Calculated properties

[LDA] ordered Ba0.5Sr0.5ZrO3 in Fm-3m, biaxially strained by -2.4% in the (001) plane: density = 6.170 g/cm³, mean distance to the nearest neighbour = 2.195 Å, shortest distance from Ba to its first shell of neighbours = 2.848 Å, longest distance from Ba to its first shell of neighbours = 2.901 Å, strain normal to the (001) plane = 1.207 %